Simulation summary

a collision-limit estimate on CCSD(T)//PBE0-D3(BJ) gives the gas-phase reaction Sc(MeCp)3 → Sc(MeCp)2 + MeCp (remark: not checked against measurements) a log₁₀ of the upper-bound high-pressure-limit rate coefficient in s⁻¹ at 200 °C of -13.4, a log₁₀ of the upper-bound high-pressure-limit rate coefficient in s⁻¹ at 300 °C of -7.3 and a log₁₀ of the upper-bound high-pressure-limit rate coefficient in s⁻¹ at 400 °C of -3.1. a collision-limit estimate on PBE0-D3(BJ) predicts that the gas-phase reaction Rh(thd)(cod) → Rh(cod) + thd (cod: 1,5-cyclooctadiene, thd: 2,2,6,6-tetramethyl-3,5-heptanedionato) (remark: not checked against measurements) has a log₁₀ of the upper-bound high-pressure-limit rate coefficient in s⁻¹ at 200 °C of -24.0, a log₁₀ of the upper-bound high-pressure-limit rate coefficient in s⁻¹ at 300 °C of -15.8 and a log₁₀ of the upper-bound high-pressure-limit rate coefficient in s⁻¹ at 400 °C of -10.1. a collision-limit estimate on CCSD(T)//PBE0-D3(BJ) predicts that the gas-phase reaction SiH3(hfac) → SiH3 + hfac (hfac: hexafluoroacetylacetonato) (remark: not checked against measurements) has a log₁₀ of the upper-bound high-pressure-limit rate coefficient in s⁻¹ at 200 °C of -25.3, a log₁₀ of the upper-bound high-pressure-limit rate coefficient in s⁻¹ at 300 °C of -17.5 and a log₁₀ of the upper-bound high-pressure-limit rate coefficient in s⁻¹ at 400 °C of -12.0. a collision-limit estimate on CCSD(T)//PBE0-D3(BJ) predicts that the gas-phase reaction YMe3 → YMe2 + Me (remark: not checked against measurements) has a log₁₀ of the upper-bound high-pressure-limit rate coefficient in s⁻¹ at 200 °C of -12.7, a log₁₀ of the upper-bound high-pressure-limit rate coefficient in s⁻¹ at 300 °C of -7.5 and a log₁₀ of the upper-bound high-pressure-limit rate coefficient in s⁻¹ at 400 °C of -3.7. a collision-limit estimate on ωB97M-V//PBE0-D3(BJ) gives the gas-phase reaction La(OiPr)3 → La(OiPr)2 + OiPr (remark: not checked against measurements) a log₁₀ of the upper-bound high-pressure-limit rate coefficient in s⁻¹ at 200 °C of -31.4, a log₁₀ of the upper-bound high-pressure-limit rate coefficient in s⁻¹ at 300 °C of -22.5 and a log₁₀ of the upper-bound high-pressure-limit rate coefficient in s⁻¹ at 400 °C of -16.2. a collision-limit estimate on r²SCAN-D4//PBE0-D3(BJ) gives the gas-phase reaction AlCl2(NMe2) → AlCl(NMe2) + Cl (remark: not checked against measurements) a log₁₀ of the upper-bound high-pressure-limit rate coefficient in s⁻¹ at 200 °C of -36.4, a log₁₀ of the upper-bound high-pressure-limit rate coefficient in s⁻¹ at 300 °C of -27.0 and a log₁₀ of the upper-bound high-pressure-limit rate coefficient in s⁻¹ at 400 °C of -20.5. a collision-limit estimate on PBE0-D3(BJ) predicts that the gas-phase reaction AlCl2(NHiPr) → AlCl2 + NHiPr (remark: not checked against measurements) has a log₁₀ of the upper-bound high-pressure-limit rate coefficient in s⁻¹ at 200 °C of -24.2, a log₁₀ of the upper-bound high-pressure-limit rate coefficient in s⁻¹ at 300 °C of -16.4 and a log₁₀ of the upper-bound high-pressure-limit rate coefficient in s⁻¹ at 400 °C of -11.0. a collision-limit estimate on CCSD(T)//PBE0-D3(BJ) gives the gas-phase reaction ReCp(C2Me2)(CO)2 → ReCp(CO)2 + butyne (C2Me2: 2-butyne, butyne: 2-butyne) (remark: not checked against measurements) a log₁₀ of the upper-bound high-pressure-limit rate coefficient in s⁻¹ at 200 °C of -3.9, a log₁₀ of the upper-bound high-pressure-limit rate coefficient in s⁻¹ at 300 °C of 0.1 and a log₁₀ of the upper-bound high-pressure-limit rate coefficient in s⁻¹ at 400 °C of 2.9. a collision-limit estimate on ωB97M-V//PBE0-D3(BJ) gives the gas-phase reaction AgI → Ag + I (remark: not checked against measurements) a log₁₀ of the upper-bound high-pressure-limit rate coefficient in s⁻¹ at 200 °C of -11.7, a log₁₀ of the upper-bound high-pressure-limit rate coefficient in s⁻¹ at 300 °C of -7.2 and a log₁₀ of the upper-bound high-pressure-limit rate coefficient in s⁻¹ at 400 °C of -4.0. a collision-limit estimate on ωB97M-V//PBE0-D3(BJ) gives the gas-phase reaction GeEtCl3 → GeCl3 + Et (remark: not checked against measurements) a log₁₀ of the upper-bound high-pressure-limit rate coefficient in s⁻¹ at 200 °C of -15.1, a log₁₀ of the upper-bound high-pressure-limit rate coefficient in s⁻¹ at 300 °C of -9.0 and a log₁₀ of the upper-bound high-pressure-limit rate coefficient in s⁻¹ at 400 °C of -4.7. a collision-limit estimate on r²SCAN-D4//PBE0-D3(BJ) gives the gas-phase reaction Rh(allyl)(C2H4)2 → Rh(C2H4)2 + allyl (remark: not checked against measurements) a log₁₀ of the upper-bound high-pressure-limit rate coefficient in s⁻¹ at 200 °C of -8.5, a log₁₀ of the upper-bound high-pressure-limit rate coefficient in s⁻¹ at 300 °C of -3.6 and a log₁₀ of the upper-bound high-pressure-limit rate coefficient in s⁻¹ at 400 °C of -0.2. a collision-limit estimate on CCSD(T)//PBE0-D3(BJ) gives the gas-phase reaction Si(CH2SiMe3)F3 → SiF3 + CH2SiMe3 (remark: not checked against measurements) a log₁₀ of the upper-bound high-pressure-limit rate coefficient in s⁻¹ at 200 °C of -27.4, a log₁₀ of the upper-bound high-pressure-limit rate coefficient in s⁻¹ at 300 °C of -19.1 and a log₁₀ of the upper-bound high-pressure-limit rate coefficient in s⁻¹ at 400 °C of -13.3. a collision-limit estimate on ωB97M-V//PBE0-D3(BJ) gives the gas-phase reaction FeCpI(CO)2 → FeI(CO)2 + Cp (remark: not checked against measurements; unsure, as CCSD(T) disagrees; a ground state's spin is unsure) a log₁₀ of the upper-bound high-pressure-limit rate coefficient in s⁻¹ at 200 °C of -8.5, a log₁₀ of the upper-bound high-pressure-limit rate coefficient in s⁻¹ at 300 °C of -3.2 and a log₁₀ of the upper-bound high-pressure-limit rate coefficient in s⁻¹ at 400 °C of 0.5. a collision-limit estimate on ωB97M(2)//PBE0-D3(BJ) gives the gas-phase reaction NbI3 → NbI2 + I (remark: not checked against measurements) a log₁₀ of the upper-bound high-pressure-limit rate coefficient in s⁻¹ at 200 °C of -15.4, a log₁₀ of the upper-bound high-pressure-limit rate coefficient in s⁻¹ at 300 °C of -9.9 and a log₁₀ of the upper-bound high-pressure-limit rate coefficient in s⁻¹ at 400 °C of -6.0. a collision-limit estimate on ωB97M(2)//PBE0-D3(BJ) gives the gas-phase reaction GaCpMe2 → GaMe2 + Cp (remark: not checked against measurements) a log₁₀ of the upper-bound high-pressure-limit rate coefficient in s⁻¹ at 200 °C of -13.1, a log₁₀ of the upper-bound high-pressure-limit rate coefficient in s⁻¹ at 300 °C of -7.4 and a log₁₀ of the upper-bound high-pressure-limit rate coefficient in s⁻¹ at 400 °C of -3.4. a collision-limit estimate on r²SCAN-D4//PBE0-D3(BJ) predicts that the gas-phase reaction ZrCl3Br → ZrCl3 + Br (remark: not checked against measurements) has a log₁₀ of the upper-bound high-pressure-limit rate coefficient in s⁻¹ at 200 °C of -29.1, a log₁₀ of the upper-bound high-pressure-limit rate coefficient in s⁻¹ at 300 °C of -21.1 and a log₁₀ of the upper-bound high-pressure-limit rate coefficient in s⁻¹ at 400 °C of -15.6. a collision-limit estimate on CCSD(T)//PBE0-D3(BJ) gives the gas-phase reaction Rh(C5Me5)(CO)2 → Rh(CO)2 + C5Me5 (remark: not checked against measurements) a log₁₀ of the upper-bound high-pressure-limit rate coefficient in s⁻¹ at 200 °C of -21.9, a log₁₀ of the upper-bound high-pressure-limit rate coefficient in s⁻¹ at 300 °C of -14.3 and a log₁₀ of the upper-bound high-pressure-limit rate coefficient in s⁻¹ at 400 °C of -9.1. a collision-limit estimate on ωB97M(2)//PBE0-D3(BJ) gives the gas-phase reaction TiF4(thf) → TiF4 + THF (thf: tetrahydrofuran) (remark: not checked against measurements) a log₁₀ of the upper-bound high-pressure-limit rate coefficient in s⁻¹ at 200 °C of 10.1, a log₁₀ of the upper-bound high-pressure-limit rate coefficient in s⁻¹ at 300 °C of 11.5 and a log₁₀ of the upper-bound high-pressure-limit rate coefficient in s⁻¹ at 400 °C of 12.4. a collision-limit estimate on CCSD(T)//PBE0-D3(BJ) gives the gas-phase reaction BCl2(NMe2) → BCl(NMe2) + Cl (remark: not checked against measurements) a log₁₀ of the upper-bound high-pressure-limit rate coefficient in s⁻¹ at 200 °C of -37.1, a log₁₀ of the upper-bound high-pressure-limit rate coefficient in s⁻¹ at 300 °C of -27.6 and a log₁₀ of the upper-bound high-pressure-limit rate coefficient in s⁻¹ at 400 °C of -20.9. a collision-limit estimate on ωB97M(2)//PBE0-D3(BJ) gives the gas-phase reaction Mn(MeCp)(CO)3 → Mn(MeCp)(CO)2 + CO (remark: not checked against measurements; far from the other functionals; a ground state's spin is unsure) a log₁₀ of the upper-bound high-pressure-limit rate coefficient in s⁻¹ at 200 °C of -15.4, a log₁₀ of the upper-bound high-pressure-limit rate coefficient in s⁻¹ at 300 °C of -9.4 and a log₁₀ of the upper-bound high-pressure-limit rate coefficient in s⁻¹ at 400 °C of -5.2. a collision-limit estimate on CCSD(T)//PBE0-D3(BJ) gives the gas-phase reaction Te(OMe)2 → Te(OMe) + OMe (remark: not checked against measurements) a log₁₀ of the upper-bound high-pressure-limit rate coefficient in s⁻¹ at 200 °C of -7.6, a log₁₀ of the upper-bound high-pressure-limit rate coefficient in s⁻¹ at 300 °C of -3.0 and a log₁₀ of the upper-bound high-pressure-limit rate coefficient in s⁻¹ at 400 °C of 0.2. a collision-limit estimate on CCSD(T)//PBE0-D3(BJ) predicts that the gas-phase reaction ZnCl(OPh) → ZnCl + OPh (remark: not checked against measurements) has a log₁₀ of the upper-bound high-pressure-limit rate coefficient in s⁻¹ at 200 °C of -15.0, a log₁₀ of the upper-bound high-pressure-limit rate coefficient in s⁻¹ at 300 °C of -9.2 and a log₁₀ of the upper-bound high-pressure-limit rate coefficient in s⁻¹ at 400 °C of -5.1. a collision-limit estimate on PBE0-D3(BJ) gives the gas-phase reaction LaCp2(SH) → LaCp2 + SH (remark: not checked against measurements) a log₁₀ of the upper-bound high-pressure-limit rate coefficient in s⁻¹ at 200 °C of -26.5, a log₁₀ of the upper-bound high-pressure-limit rate coefficient in s⁻¹ at 300 °C of -19.0 and a log₁₀ of the upper-bound high-pressure-limit rate coefficient in s⁻¹ at 400 °C of -13.7. a collision-limit estimate on CCSD(T)//PBE0-D3(BJ) predicts that the gas-phase reaction [InH2(NEt2)]2 → 2 InH2(NEt2) (remark: not checked against measurements) has a log₁₀ of the upper-bound high-pressure-limit rate coefficient in s⁻¹ at 200 °C of -2.0, a log₁₀ of the upper-bound high-pressure-limit rate coefficient in s⁻¹ at 300 °C of 2.0 and a log₁₀ of the upper-bound high-pressure-limit rate coefficient in s⁻¹ at 400 °C of 4.8.